DFT results

| formula | space group | system | theory | remark | result |
|---|---|---|---|---|---|
| cesium copper tribromide | #139 | neutral Br vacancy (site 1 of 2), 30 atoms per supercell | PBEsol | doubtful | net μ_spin per cell 0.160 μB; largest on-site spin moment 0.045 μB |
| tetragonal silicon disulfide | #122 | Mg atom occupying a Si lattice site, substitution level 1/8 | PBEsol | - | net μ_spin per cell 1.998 μB; largest on-site spin moment 0.182 μB |
| Rb2KTlBr4 | P2/m | neutral Rb vacancy (site 2 of 2), 32-atom cell | r2SCAN | - | net μ_spin per cell 1 μB; largest on-site spin moment 0.069 μB |
| hafnium zirconium tin sulfide HfZrSn2S8 | #10 | neutral Sn vacancy (site 2 of 2), 24 atoms per supercell | SCAN+rVV10 | - | net μ_spin per cell 0.004 μB; largest on-site spin moment 0.000 μB |
| dicalcium aluminate | #46 | As atom occupying an O lattice site (site 1 of 3), doped with 5% arsenic | r2SCAN | - | net μ_spin per cell 1 μB; largest on-site spin moment 0.407 μB |
| Sr4CaS5 | I4/mmm | neutral S vacancy (next to 4 Ca and 2 Sr), 30-atom cell | PBEsol | doubtful | net μ_spin per cell 0.176 μB; largest on-site spin moment 0.007 μB |
| D019 Ni3In | - | Sn atom occupying a Ni lattice site, substitution level 1/18 | r2SCAN | doubtful | net μ_spin per cell 0.000 μB |
| MgAl2O4 | Cmcm | Co substituting for Al, 1 in 20 | PBEsol | - | net μ_spin per cell 4 μB; largest on-site spin moment 2.817 μB |
| β-NaFeO2-type magnesium silicon nitride | - | B atom occupying a Si lattice site, substitution level 1/8 | TASK | - | net μ_spin per cell 0.999 μB; largest on-site spin moment 0.274 μB |
| 2H delafossite silver aluminate | - | vanadium atom occupying an Ag lattice site, substitution level 1/8 | r2SCAN | - | net μ_spin per cell 3.942 μB |
| scandium gallium aluminum nitride ScGaAlN3 | #36 | neutral native Sc interstitial, 24 atoms per supercell | TPSS | - | net μ_spin per cell 0.998 μB; largest on-site spin moment 0.135 μB |
| kesterite-type Cu2ZnGeTe4 | - | Ni atom occupying a Zn lattice site, substitution level 1/4 | r2SCAN | doubtful: the moment doesn't fit the electron count, so bands are partly filled on this k-mesh | net μ_spin per cell 1.178 μB; largest on-site spin moment 0.647 μB |
| Co2Pd intermetallic | #189 | neutral Pd vacancy, 36 atoms per supercell | PBEsol | doubtful | net μ_spin per cell 46.92 μB |
| wolframite-type indium niobate | - | Cd atom occupying an In lattice site, substitution level 1/4 | r2SCAN | - | net μ_spin per cell 1 μB; largest on-site spin moment 0.153 μB |
| ordered Cd0.875Zn0.125S | #44 | neutral Cd vacancy (site 2 of 4), 32 atoms per supercell | PBEsol | doubtful: the moment doesn't fit the electron count, so bands are partly filled on this k-mesh | net μ_spin per cell 1.363 μB; largest on-site spin moment 0.124 μB |
| magnesium manganese sulfide Mg5MnS6 | #12 | Fe atom occupying a Mn lattice site, substitution level 1/4 | r2SCAN+rVV10 | - | net μ_spin per cell 19 μB; largest on-site spin moment 4.499 μB |